Compound, Method, "Si–Br distance in the transition state, breaking bond [Å]", "ν_imag of the transition state (magnitude, slab frozen) [cm⁻¹]", "q_ads(TS), net Bader charge [e]", Zero-point energy contribution to the forward activation barrier [eV]
surface decomposition of SiBr3* to SiBr2* + Br* on the Si termination of TiSi2(111) in the C54 phase, rev-vdW-DF2, 3.05, 34, -0.74, -0.01